Simulation summary

crystal, system, functional, remark, result
perovskite SrTiO3 with 2 Na for Sr and 2 Ta for Ti in 8 formula units, "one quasi-random cell, stress-free, space group Cm, pseudocubic axes a ≤ b ≤ c, single domain at 0 K and fixed strain", r2SCAN+rVV10 with PBEsol's Born charges and ε∞, "this method missed its lab check; the field probably drives it into or near another form; the cell is polar, so this may be a frozen ferroelectric's response; its force constants are noisier than usual; omits the quantum motion that keeps real SrTiO3 non-polar", field-induced polarization at 1 MV/cm along c (softer field polarity) 25.61 μC cm⁻²; volumetric energy density stored on charging to 1 MV/cm along c with the softer bias polarity 12.15 J/cm³
perovskite PbTiO3, "(111) film at +2% biaxial strain, space group Cm, pseudocubic axes a ≤ b ≤ c, single domain at 0 K and fixed strain", GGA-PBEsol, "the same calculation in r2SCAN+rVV10 missed its lab check; the cell is polar, so this may be a frozen ferroelectric's response; r2SCAN+rVV10 missed a lab check of how strain shifts anatase's soft mode", out-of-plane polarization change ΔP⊥ under a field of 1 MV/cm applied in the softer sense 13.34 μC cm⁻²; volumetric energy storage density (ESD) at 1 MV/cm across the film thickness in the softer bias polarity 6.81 J/cm³